Formula, Case, Theory, Remark, Harmonic frequency [cm^-1], Anharmonic frequency (Morse estimate) [cm^-1], Harmonic wavenumber after deuteration (H → D) [cm^-1]
amorphous SiO2 with 4.1 OH per nm², "band of the symmetric C-H stretch of CH3 bonded to O (one mode per cell) at the reacting site after the step O-H* + SiMe3(OMe) → O-SiMe2(OMe)* + CH4, 1.5 nm² cell", r²SCAN+rVV10, "such values missed their lab check in r2SCAN+rVV10; one small patch, and a learned potential made the glass; the product may have lower forms", 3009, 2880, 2154